Within DFT-r2SCAN, tetragonal Hf$_{2}$Rh$_{2}$Ag (space group P4/mbm, tetragonal) is found to have an interband ε2 (3 eV) of 14 and an interband ε2 (5 eV) of 11.
monoclinic Ba$_{2}$CaNpS$_{6}$ (space group P2$_{1}$/c, monoclinic) was studied in r2SCAN+rVV10, where its mean electron mass equals 3.00 m_e.
Within DFT-r2SCAN, orthorhombic Mg$_{5}$VRh$_{6}$ (space group Cmmm, orthorhombic) is found to have an elastic constant (C11) of 243 GPa, an elastic constant (C12) of 87.5 GPa, an elastic constant (C13) of 100 GPa, an elastic constant (C22) of 242 GPa, an elastic constant (C23) of 97.3 GPa and an elastic constant (C33) of 218 GPa.
monoclinic C$_{7}$H$_{8}$N$_{2}$S (space group P2$_{1}$/c, monoclinic) was studied in r2SCAN+rVV10, where its mean Bader charge (C) equals 0.19 e, its mean Bader charge (H) equals 0.11 e, its mean Bader charge (N) equals -1.26 e and its mean Bader charge (S) equals 0.29 e.
Within DFT-r2SCAN, monoclinic MgAg$_{2}$Au$_{8}$ (space group C2/m, monoclinic) is found to have a mean Bader basin volume (Mg) of 5.5 Å³, a mean Bader basin volume (Ag) of 15.6 Å³ and a mean Bader basin volume (Au) of 19.3 Å³.
Within DFT-r2SCAN, tetragonal CeCoGe$_{3}$ (space group I4mm, tetragonal) is found to have a nearest neighbours (Co–Ge) of 2.28 Å and a nearest neighbours (Ce–Ge) of 3.11 Å.
Within DFT-r2SCAN, Zr5O2N (space group C2/c) is found to have an interband ε2 (3 eV) of 12 and an interband ε2 (5 eV) of 8.2.
Within DFT-r2SCAN, Mg3RhIn (space group C2/m) is found to have a reflectance (450 nm) of 58 %, a reflectance (550 nm) of 55 %, a reflectance (633 nm) of 54 % and a reflectance (650 nm) of 54 %.